With LAK on r2SCAN geometries, we obtain for an In atom (neighbours O at 2.13, 2.14 and 2.32 Å; nearest metal Zn at 2.88 Å; 2.36 Å from the defect) with the most spin in its sphere at an O vacancy holding one H (charge 0; as H on metal; the missing O was bonded to 3 In and 1 Zn; nearest metals Zn at 1.8 Å, In at 2.2 Å, In at 2.4 Å, In at 2.4 Å and Ga at 3.7 Å) in amorphous InGaZnO4 (remark: not checked against measurements; a learned potential made the glass; it may ionize in a larger cell; the isotropic part lacks core polarization; this form is never the stable one in HSE06) a ¹¹⁵In Fermi contact hyperfine coupling of 6752 MHz, a principal hyperfine parameter Aii of ¹¹⁵In (smallest in magnitude) of 6684 MHz, a ¹¹⁵In HFCC (intermediate-magnitude principal component) of 6686 MHz and a strongest principal hyperfine coupling to the indium-115 nucleus of 6886 MHz.